Li7Ge2 (Cmmm): theory against experiment

Density: calculated: PBE 2.36 g/cm³; r2SCAN 2.38 g/cm³ | experiment: 2.25 g/cm³